## lanthanum arsenate (space group I4_1/amd)
r²SCAN results
compression modulus: 119 GPa

## In2SeS (space group Cm)
LDA results
heat of formation: -0.54 eV atom⁻¹

## mercury telluride (space group P6_3/mmc), at 2 GPa
optPBE-vdW results
density of states N(E) averaged over approximately E_F ± 0.2 eV: 0.575 states/eV per atom
average Fermi velocity: 3.152 10⁵ m/s

## η-AuSn4 (space group Ccce), +3% [010] uniaxial strain, lateral dimensions fixed
GGA-PBEsol results
density of states N(E) averaged over approximately E_F ± 0.2 eV: 0.451 states/eV per atom
stress along the uniaxial loading direction (positive for tension): 2.273 GPa

## TlPbIBr2 (space group Cmc2_1)
r²SCAN results
calculated minimum direct energy gap: 2.856 eV

## Cs2MnBr4 (space group I4/mmm), on the lattice of Cs2MnCl4
HSE06 results
C11: 60.38 GPa
C12: 21.96 GPa
C13: 21.88 GPa
C33: 64.18 GPa
C44: -2.16 GPa
maximum atom-resolved spin moment: 4.616 μ_B

## C2H6Se6 (space group P2_1/c), at 6 GPa
HSE06+D3(BJ) results
cell volume per atom: 13.1 Å³ per atom

## ordered Hf0.25Ti0.75Se2 (space group C2/m)
GFN1-xTB (tight binding) results
remark: doubtful: it relaxed to a cell whose proportions differ from the given one's by over 8%
density of states N(E) averaged over approximately E_F ± 0.4 eV: 1.636 states/eV per atom

## CaMn2C2 (calcium manganese carbide) (space group Fddd), collinear AFM, moments changing sign from one (010) plane to the next
optB88-vdW results
density of states N(E) averaged over approximately E_F ± 0.2 eV: 1.106 states/eV per atom
maximum atom-resolved spin moment: 0.000 μ_B

## CeNiAlSn3 (space group Cmcm)
r²SCAN results
density of states N(E) averaged over approximately E_F ± 0.4 eV: 1.089 states/eV per atom

## Ti6NbAl5 (space group Cmmm), +2.4% biaxial strain in the (010) plane
r²SCAN results
largest Ti–ligand distance in the first coordination shell: 3.441 angstrom
relative change in the (010) interplanar spacing: -1.535 %

## Mn2CrSi (manganese chromium silicide) (space group I4/mmm)
LDA results
remark: doubtful
lowest q = 0 optical phonon frequency ν_opt (minus sign if imaginary): 86.55 cm^-1

## BaCaCdAs2 (barium calcium cadmium arsenide) (space group Cmc2_1)
LAK results
remark: doubtful: it includes the strain energy of another functional's geometry
heat of formation: -1.07 eV atom⁻¹

## CsHgN3O6 (space group R3), (0001)-plane biaxial strain: -3%
PBEsol+D3(BJ) results
remark: doubtful
hole effective mass (harmonic mean over directions): 1.239 mₑ

## CaMn3SiGe3O12 (space group R-3), on the lattice of CaCu3SiGe3O12
PBE0 results
calculated band gap E_g: 4.03 eV

## ordered GaP0.6As0.4 (space group C2), (010)-plane biaxial strain: -3%
r²SCAN results
hole effective mass (harmonic mean over directions): 0.198 mₑ
energy difference ΔE with respect to the unstrained lattice: 17.90 meV atom⁻¹
average in-plane stress (tensile positive): -4.626 GPa